Computed values

orthorhombic AuK4OCl (Cmcm, no. 63) was studied in r2SCAN+rVV10, where its NN K–O separation equals 2.53 Å, its NN K–Cl separation equals 3.19 Å and its NN K–Au separation equals 3.23 Å.
monoclinic PuLaNa2S4 (P2/m, no. 10) was studied in DFT (r2SCAN), where its heat of formation equals -2.03 eV per atom.
ZrCu6Zn6 (Immm) was studied in DFT (r2SCAN), where its C11 equals 199 GPa, its C12 equals 88.5 GPa, its C13 equals 86.5 GPa, its C22 equals 233 GPa, its C23 equals 79.2 GPa and its C33 equals 223 GPa.
Within DFT (r2SCAN), orthorhombic rubidium dysprosium double sulfate (RbDy(SO4)2) (Pnna, no. 52) is found to have a hole effective mass along the a axis of 1.9 m_0 and a mh* (∥ c) of 3.0 m_0.
Within r2SCAN+rVV10, beta-selenious anhydride is found to have a pressure coefficient of the band gap dE_g/dP of 40.3 meV/GPa, a calculated bandgap volume deformation potential αV of -1.06 eV, a calculated volume deformation potential of the minimum direct band gap of -0.35 eV and an incompressibility K of 26.4 GPa.
orthorhombic Ni4Zr2ScSi4 (Immm, no. 71) was studied in DFT (r2SCAN), where its reflectance at 450 nm equals 49 %, its reflectance at 550 nm equals 47 %, its reflectance at 633 nm equals 51 % and its reflectance at 650 nm equals 51 %.
Within DFT (r2SCAN), triclinic PtRh7Cr4 (P-1, no. 2) is found to have a density of states at the Fermi level of 0.85 per eV per atom.
trigonal TaPbSbO6 (P-31c, no. 163) was studied in DFT (r2SCAN), where its Vzz(Pb) equals -5.11 ×10²¹ V/m², its Pb quadrupolar asymmetry parameter ηQ equals 0.00, its Vzz(Ta) equals 11.4 ×10²¹ V/m², its Ta quadrupolar asymmetry parameter ηQ equals 0.00, its modulus of the tantalum nuclear quadrupole coupling e²Qq/h equals 877 MHz and its highest zero-field quadrupole resonance frequency of the Ta nuclei equals 188 MHz.
monoclinic Ga2La3Si4 (C2/m, no. 12) was studied in DFT (r2SCAN), where its reflectance at 450 nm equals 42 %, its reflectance at 550 nm equals 50 %, its reflectance at 633 nm equals 53 % and its reflectance at 650 nm equals 54 %.
orthorhombic ScAuSrTe3 (Cmcm, no. 63) was studied in r2SCAN+rVV10, where its electron band mass equals 0.85 m_0.
Within DFT (r2SCAN), Y12MgCo6 (Im-3) is found to have a Vzz(Y) of -4.10 ×10²¹ V/m², an Y quadrupolar asymmetry parameter ηQ of 0.58, a Vzz(Mg) of 0.00 ×10²¹ V/m², a Vzz(Co) of -4.42 ×10²¹ V/m², a Co quadrupolar asymmetry parameter ηQ of 0.92 and a modulus of the cobalt nuclear quadrupole coupling e²Qq/h of 44.9 MHz.
Pt2SnSb (Pmma) was studied in DFT (r2SCAN), where its heat of formation equals -0.52 eV per atom.
orthorhombic ZnCs2SiS4 (Fddd, no. 70) was studied in r2SCAN with spin–orbit coupling, where its magnitude of the valence-band spin splitting equals 0.00 meV, its valence-band spin-splitting strength αv equals 0.00 eV Å, its SOC-induced conduction-band spin splitting equals 0.00 meV and its linear spin-splitting coefficient of the conduction band equals 0.00 eV Å.
Within r2SCAN+U, K3CoO3 (P63/m) is found to have a NN Co–O separation of 1.77 Å and a NN K–O separation of 2.68 Å.
Li3AgH4 (Pmn21) was studied in DFT (r2SCAN), where its density-of-states mass of conduction electrons equals 0.77 m_0, its Nc at room temperature equals 1.7e+19 cm^-3, its energy separation to the next conduction band equals 0.23 eV, its hole effective mass mh* equals 0.93 m_0, its density of states effective mass of holes equals 1.3 m_0 and its hole effective density of states (Nv) at room temperature equals 3.6e+19 cm^-3.
Ca2CrZrO6 (P21/c) was studied in r2SCAN+U, where its TC equals 33 K, its mean-field ordering temperature equals 48 K, its Curie–Weiss θ equals 48 K, its magnon energy bandwidth equals 33 meV, its spin stiffness D equals 45 meV Å² and its micromagnetic exchange stiffness equals 0.31 pJ/m.